## hydrogenated amorphous silicon, with 10% H (modelled as H12Si108), reaction Si-H + HBr → Si-Br + H2 of one molecule with one Si-H bond, at one 1.49 Å bond picked for a low transition state, with the attacked Si bonded to H at 1.49, Si at 2.32, Si at 2.32 and Si at 2.35 Å, and the leaving H to 1 Si
PBE0-D3(BJ) on r2SCAN+rVV10 geometries results
remark: barely checked against measurements; a learned potential made the glass; other bonds change too; some cells of the glass have a lower form; probably about 0.2 eV too low, to judge by coupled cluster on molecules; the highest of 3 saddles; a higher saddle may lie on the way
barrier height ΔE‡ relative to the infinitely separated molecule and glass: -0.09 eV

## SnO2 glass, reaction Sn-O + H2O → Sn-OH + H-O of one molecule with one Sn-O bond, one site picked for a low-lying product, d(Sn–O) = 1.97 Å, ∠Sn–O–Sn = 142°, attacked Sn bound to 5 O, leaving O to 2 Sn
rev-vdW-DF2 on r2SCAN+rVV10 geometries results
remark: barely checked against measurements; a learned potential made the glass; other bonds change too; probably about 0.2 eV too low, to judge by coupled cluster on molecules; the search is unsure in glasses with a metal; the attacked bond doesn't fully break
barrier height ΔE‡ relative to the infinitely separated molecule and glass: 0.09 eV
activation energy relative to the molecule's lowest-energy state next to the bond: 0.43 eV

## (111) surface of diamond covered with hydrogen except at the reaction site, reaction SiH2(g) → SiH2* (addition to dangling bonds; the Si atom bridges the two sites) at two neighbouring top atoms (bare C and bare C), surface cell area 0.88 nm²
r2SCAN+rVV10 results
remark: this method missed its lab check on barriers; a lower path may exist; a spin crossing wasn't calculated; a structure isn't fully relaxed; its electronic state is in doubt
transition-state energy relative to the separated reactants: -2.76 eV

## GeSe2 glass, reaction Ge-Se + HCl → Ge-Cl + H-Se of one molecule with one Ge-Se bond, single 2.5 Å bond picked for low TS energy, attacked Ge 3-fold coordinated by Se, leaving Se 2-fold coordinated by Ge, bond angle at that Se 93°
PBE0-D3(BJ) on r2SCAN+rVV10 geometries results
remark: barely checked against measurements; a learned potential made the glass; probably about 0.2 eV too low, to judge by coupled cluster on molecules
barrier height ΔE‡ relative to the infinitely separated molecule and glass: 0.17 eV
activation energy relative to the molecule's lowest-energy state next to the bond: 0.61 eV

## silicon-rich hydrogenated amorphous silicon nitride (SiN:H) with 13% H (modelled as Si52N56H16), reaction Si-Si + NH3 → Si-NH2 + H-Si of one molecule with one Si-Si bond, at one 2.36 Å bond picked as typical, with the attacked Si bonded to 1 H, 2 N and 1 Si, and the leaving Si to 3 N and 1 Si at angles of 104°, 107° and 116° to the bond
r2SCAN on r2SCAN+rVV10 geometries results
remark: barely checked against measurements; the glass is a bond-switching model; probably about 0.2 eV too low, to judge by coupled cluster on molecules
barrier height ΔE‡ relative to the infinitely separated molecule and glass: 2.55 eV
activation energy relative to the molecule's lowest-energy state next to the bond: 1.30 eV

## hydrogenated amorphous silicon-carbon alloy (a-SiC:H) with 42 at.% H (model composition Si40C44H60), reaction Si-CH3 + CH3OH → Si-OCH3 + CH4 of one molecule with one Si-CH3 bond, min. found across such bonds
PBE0-D3(BJ) on r2SCAN+rVV10 geometries results
remark: barely checked against measurements; the glass is a bond-switching model; probably about 0.2 eV too low, to judge by coupled cluster on molecules
barrier height ΔE‡ relative to the infinitely separated molecule and glass: 1.65 eV

## amorphous GeSe, reaction Ge-Se + H2 → Ge-H + H-Se of one molecule with one Ge-Se bond, at one 2.48 Å bond picked for a low transition state, with the attacked Ge bonded to 2 Se and 2 Ge, and the leaving Se to 2 Ge at an angle of 86° to the bond
r2SCAN on r2SCAN+rVV10 geometries results
remark: barely checked against measurements; a learned potential made the glass; probably about 0.2 eV too low, to judge by coupled cluster on molecules
barrier height ΔE‡ relative to the infinitely separated molecule and glass: 1.02 eV
activation energy relative to the molecule's lowest-energy state next to the bond: 0.90 eV

## densified form of amorphous SiO2, reaction Si-O + HCl → Si-Cl + H-O of one molecule with one Si-O bond, representative scissile bond of 1.62 Å, attacked Si center 4-fold coordinated by O, departing O 2-fold by Si with a bond angle of 137°
r2SCAN+rVV10 results
remark: barely checked against measurements; the glass is a bond-switching model; probably about 0.2 eV too low, to judge by coupled cluster on molecules; the highest of 2 saddles
barrier height ΔE‡ relative to the infinitely separated molecule and glass: 2.58 eV
activation energy relative to the molecule's lowest-energy state next to the bond: 1.26 eV

## SrTiO3 glass, reaction Ti-O + H2 → Ti-H + H-O of one molecule with one Ti-O bond, at one 1.8 Å bond picked as typical, with the attacked Ti bonded to 4 O, and the leaving O to 1 Ti and 4 Sr at angles of 83°, 86°, 106° and 120° to the bond
r2SCAN on r2SCAN+rVV10 geometries results
remark: barely checked against measurements; a learned potential made the glass; other bonds change too; probably about 0.2 eV too low, to judge by coupled cluster on molecules; the search is unsure in glasses with a metal; reducing the cations instead may be far more favourable; the attacked bond doesn't fully break
barrier height ΔE‡ relative to the infinitely separated molecule and glass: 1.89 eV
activation energy relative to the molecule's lowest-energy state next to the bond: 1.92 eV

## Si32C16O48H32 supercell representing OSG (SiCOH) with one CH2 bridge per three oxygen bridges, reaction Si-C + HBr → Si-Br + H-C of one molecule with one Si-C bond, averaged over 3 representative bonds
r2SCAN+rVV10 results
remark: barely checked against measurements; the glass is a bond-switching model; probably about 0.2 eV too low, to judge by coupled cluster on molecules
barrier height ΔE‡ relative to the infinitely separated molecule and glass: 1.51 eV
activation energy relative to the molecule's lowest-energy state next to the bond: 1.78 eV

## amorphous SiCN:H dielectric whose H atomic fraction is 21% (represented by Si46N32C26H28), reaction Si-C + HCl → Si-Cl + H-C of one molecule with one Si-C bond, at one 1.96 Å bond picked for a low transition state and as typical, with the attacked Si bonded to 2 N and 2 C, and the leaving C to 1 H and 3 Si at angles of 106°, 114° and 120° to the bond
r2SCAN on r2SCAN+rVV10 geometries results
remark: barely checked against measurements; the glass is a bond-switching model; this glass's gap and easiest reactions may be those of defects; probably about 0.2 eV too low, to judge by coupled cluster on molecules
barrier height ΔE‡ relative to the infinitely separated molecule and glass: 0.75 eV
activation energy relative to the molecule's lowest-energy state next to the bond: 1.02 eV

## Hf2Si2O5N2 glass, reaction Si-N + HCl → Si-Cl + H-N of one molecule with one Si-N bond, one 1.75 Å bond picked for low TS energy and forming Si–N–Si angles of 110° and 120°, with 2 O and 2 N on the attacked Si and 3 Si on the leaving N
r2SCAN+rVV10 results
remark: barely checked against measurements; a learned potential made the glass; other bonds change too; probably about 0.2 eV too low, to judge by coupled cluster on molecules; the search is unsure in glasses with a metal; the attacked bond doesn't fully break; a higher saddle may lie on the way
barrier height ΔE‡ relative to the infinitely separated molecule and glass: 1.32 eV